NiAs-type MgSe (P6₃/mmc, no. 194), neutral Se vacancy defect, Se-rich environment, 36 atoms per supercell
functional: LAK
remark: doubtful: it includes the strain energy of another functional's geometry
defect formation enthalpy ΔHf: 4.41 eV

CaLa₂SbN (P4/mmm, no. 123), neutral Ca vacancy defect, 30-atom cell, chemical potentials of the pure elements
functional: MACE-MPA-0 (machine-learned potential)
defect formation enthalpy ΔHf: 0.15 eV

Y2Ru3Cu (R-3m), neutral Y-on-Cu antisite, 24-atom cell, from the pure elements
functional: r²SCAN-L
remark: doubtful: it includes the strain energy of another functional's geometry
defect formation enthalpy ΔHf: 2.09 eV

HfSeHBr, neutral Hf vacancy defect in a sheet, 36-atom cell, chemical potentials of the pure elements
functional: DFT-r2SCAN
defect formation enthalpy ΔHf: 7.91 eV

Mg₄TiSiO₈ (C2/m, no. 12), neutral interstitial O, 28-atom cell, chemical potentials of the pure elements
functional: DFT-PBEsol
defect formation enthalpy ΔHf: 0.98 eV

WMoPtAl9 (P312), neutral Al vacancy (site 3 of 4), 36-atom cell, from the pure elements
functional: DFT-r2SCAN
defect formation enthalpy ΔHf: 1.91 eV

V₃Rh₅ (Amm2, no. 38), neutral vanadium vacancy defect (site 1 of 3), Rh-rich environment, 32 atoms per supercell
functional: DFT-HSE06
remark: doubtful: it includes the strain energy of another functional's geometry
defect formation enthalpy ΔHf: -0.89 eV

Sc₄Rh₂CuZn (R3̄m, no. 166), neutral Zn vacancy defect, 32-atom cell, chemical potentials of the pure elements
functional: r²SCAN+D3(BJ)
defect formation enthalpy ΔHf: 1.07 eV

Zr₂TaGe₂ (P4/mbm, no. 127), neutral Ge-on-Zr antisite, 40-atom cell, chemical potentials of the pure elements
functional: PET-MAD-S 1.6 (machine-learned potential)
defect formation enthalpy ΔHf: 3.44 eV

LaAl₂Si₂ (P3̄m1, no. 164), neutral Al-on-Si antisite, 45-atom cell, chemical potentials of the pure elements
functional: DFT (LDA)
remark: doubtful: it includes the strain energy of another functional's geometry
defect formation enthalpy ΔHf: 0.71 eV

La2AgCu3As4 (P-4m2), neutral As vacancy (site 3 of 3), 30-atom cell, from the pure elements
functional: PET-OMat-S (machine-learned potential)
defect formation enthalpy ΔHf: 1.87 eV

Rb₂ThPbS₄ (P2/m, no. 10), neutral Th vacancy defect, 32-atom cell, chemical potentials of the pure elements
functional: r²SCAN+rVV10
defect formation enthalpy ΔHf: 10.39 eV

Sc₃Ag₄Ge₂ (P31m, no. 157), neutral N interstitial defect, 27-atom cell, chemical potentials of the pure elements
functional: vdW-DF2
remark: doubtful: it includes the strain energy of another functional's geometry
defect formation enthalpy ΔHf: -0.31 eV

In₄Ga₂As₅Sb (P1, no. 1), neutral In vacancy defect (site 1 of 4), 24-atom cell, chemical potentials of the pure elements
functional: DFT-r2SCAN
remark: doubtful
defect formation enthalpy ΔHf: 3.59 eV

Ag₁₂CuIn₃ (P4/mmm, no. 123), neutral O interstitial defect, 32-atom cell, chemical potentials of the pure elements
functional: r²SCAN+rVV10
remark: doubtful: it includes the strain energy of another functional's geometry
defect formation enthalpy ΔHf: -0.71 eV

In₇N₂PAs₄ (Imm2, no. 44), neutral As vacancy defect (site 4 of 4), 28-atom cell, chemical potentials of the pure elements
functional: DFT-HSE06
remark: doubtful: it includes the strain energy of another functional's geometry
defect formation enthalpy ΔHf: 2.15 eV

YZnGa₂ (P4/mmm, no. 123), neutral Zn-on-Ga antisite, 32-atom cell, chemical potentials of the pure elements
functional: DFT-r2SCAN
defect formation enthalpy ΔHf: 0.41 eV

RaCdSbF (P4/nmm, no. 129), neutral Cd vacancy defect, 32-atom cell, chemical potentials of the pure elements
functional: BEEF-vdW
remark: doubtful: it includes the strain energy of another functional's geometry
defect formation enthalpy ΔHf: 0.89 eV

Ga₄Al₂PAs₅ (P1, no. 1), neutral interstitial Al, 24-atom cell, chemical potentials of the pure elements
functional: DFT-PBEsol
remark: doubtful
defect formation enthalpy ΔHf: 2.25 eV

ordered Sn₀.₂₅Ge₀.₇₅ (I4̄2d, no. 122), neutral H interstitial defect, Ge-rich environment, 32 atoms per supercell
functional: DFT-r2SCAN
defect formation enthalpy ΔHf: 1.51 eV

TiTa₂NbCo₈ (Pmm2, no. 25), neutral Co vacancy defect (site 1 of 4), 24-atom cell, chemical potentials of the pure elements
functional: DFT-r2SCAN
remark: doubtful
defect formation enthalpy ΔHf: 2.23 eV

Sc₅PdNi₄ (P4/mmm, no. 123), neutral Ni vacancy defect (site 1 of 2), 40-atom cell, chemical potentials of the pure elements
functional: PET-OMat-S (machine-learned potential)
defect formation enthalpy ΔHf: 1.33 eV

Au₅Ag₄In₃ (Cm, no. 8), neutral Au-on-Ag antisite (next to 3 Ag, 6 Au and 3 In), 36-atom cell, chemical potentials of the pure elements
functional: BLYP
remark: doubtful: it includes the strain energy of another functional's geometry
defect formation enthalpy ΔHf: 0.01 eV

La₂Cr₂C₃ (C2/m, no. 12), neutral La vacancy defect, 28-atom cell, chemical potentials of the pure elements
functional: DFT-r2SCAN
defect formation enthalpy ΔHf: 2.47 eV